Simulation summary

compound, case, theory, remark, O 1s XPS binding energy shift (initial-state approximation) referenced to the mean of all O sites in the defect-free film [eV], "O 1s binding energy shift without final-state effects, relative to the same atom in the absence of the defect [eV]"
amorphous InGaZnO4 of low density (5.53 g/cm³), "O atom (bonded to 1 In, 1 Ga and 1 Zn; 3.85 Å from the defect) at interstitial H (charge -1; as a hydroxyl; nearest metals Ga at 2.3 Å, Zn at 2.6 Å, In at 2.8 Å, In at 2.8 Å and Zn at 2.9 Å)", r2SCAN, "not checked against measurements; a learned potential made the glass; it may ionize in a larger cell; metals trap two of the electrons, and in HSE06 such forms are almost never as stable as charge +1; includes a lasting rearrangement of the glass; without the cell's charged background, about 0.2 eV higher per unit of positive charge; with the core hole its sign may differ", -0.03, 0.12